{"formula": "BaRhAl2", "sg": "Cmcm", "xc": "r2SCAN", "small-sphere absorption in water over the 400–700 nm range [μm²/μm³]": 29, "small-sphere absorption in water over the 700–1350 nm range [μm²/μm³]": 6.9}
{"formula": "La2PdPt3Sn4", "sg": "P-4m2", "xc": "r2SCAN", "crystallographic density D_x [g/cm³]": 10.6}
{"formula": "Ta2Rh5Ge", "sg": "Pbam", "xc": "r2SCAN", "bare conduction-electron plasma energy E_p [eV]": 2.59, "minimum Drude plasma frequency over polarization directions [eV]": 2.45, "lowest plasmon frequency [eV]": 14.65, "solar absorptance of an opaque sample [%]": 46, "fraction of daylight transmitted by a 10-nm-thick film [%]": 16, "hyperbolic window width [eV]": 0.00}
{"formula": "PtGaO2", "sg": "R-3m", "xc": "r2SCAN", "main component V_zz of the EFG tensor at Ga [×10²¹ V/m²]": 2.38, "quadrupole asymmetry parameter for gallium": 0.00, "Ga quadrupolar coupling magnitude [MHz]": 9.85, "position of the highest-frequency peak in the gallium NQR spectrum [MHz]": 4.93, "main component V_zz of the EFG tensor at O [×10²¹ V/m²]": 5.92, "quadrupole asymmetry parameter for oxygen": 0.00}
{"formula": "BiCoSe", "sg": "P2_13", "xc": "r2SCAN", "computed minimum vertical band gap in the presence of SOC [eV]": 0.48}
{"formula": "La2CoAgGa", "sg": "P2_1/m", "xc": "r2SCAN", "shear elastic modulus [GPa]": 14.9, "elastic modulus (E) [GPa]": 39.6, "transverse contraction ratio": 0.33, "crystallographic density D_x [g/cm³]": 6.98, "bulk modulus (K) [GPa]": 30.9, "A_U": 1.4}
{"formula": "Fe2AlGe", "sg": "Fm-3m", "xc": "r2SCAN", "interband part of Im ε(ω) at a photon energy of 3 eV": 8.1, "interband part of Im ε(ω) at a photon energy of 5 eV": 8.3}
{"formula": "BaSr2CaPd", "sg": "P4/mmm", "xc": "r2SCAN", "bare conduction-electron plasma energy E_p [eV]": 2.83, "minimum Drude plasma frequency over polarization directions [eV]": 2.71, "lowest plasmon frequency [eV]": 5.03, "plasmonic FOM (−Re ε/Im ε) at 633 nm": 0.53, "solar absorptance of an opaque sample [%]": 43, "fraction of daylight transmitted by a 10-nm-thick film [%]": 48}
{"formula": "Sc2PtAl3", "sg": "R-3m", "xc": "r2SCAN", "Sc 3d PDOS per atom integrated over occupied states": 1.8, "scandium 3d band centre (filled states only, Fermi level at zero) [eV]": -1.71, "Pt 5d PDOS per atom integrated over occupied states": 9.0, "platinum 5d band centre (filled states only, Fermi level at zero) [eV]": -4.18, "Al 3p PDOS per atom integrated over occupied states": 2.5, "aluminum 3p band centre (filled states only, Fermi level at zero) [eV]": -3.46}
{"formula": "C13H19NO2", "sg": "P-1", "xc": "r²SCAN+rVV10", "formation enthalpy [eV/atom]": -0.23}
{"formula": "Zr2Co3Sn", "sg": "P6_3/mmc", "xc": "r2SCAN", "plasma frequency [eV]": 1.46, "rms Fermi velocity ⟨v_F²⟩^(1/2) [×10⁵ m/s]": 1.71, "ρ·λ [×10⁻¹⁶ Ω m²]": 42.0, "smallest principal plasma frequency [eV]": 1.44, "Drude plasma energy (maximum over directions) [eV]": 1.48, "resistivity–mean free path product along the best axis [×10⁻¹⁶ Ω m²]": 40.2}
{"formula": "ordered Hf0.5Zr0.5Sb0.5As0.5", "sg": "P-3m1", "xc": "r2SCAN", "interband part of Im ε(ω) at a photon energy of 0.5 eV": 53, "interband part of Im ε(ω) at a photon energy of 0.75 eV": 40, "interband part of Im ε(ω) at a photon energy of 1 eV": 34, "interband part of Im ε(ω) at a photon energy of 1.25 eV": 28, "interband part of Im ε(ω) at a photon energy of 1.5 eV": 22, "interband part of Im ε(ω) at a photon energy of 2 eV": 16}